First-principles data

Formula & Symmetry & Method & Average volume per atom [Å³ per atom] \\
\hline
Cs3Rb2UO6 & C2/m & DFT-r2SCAN & 22 \\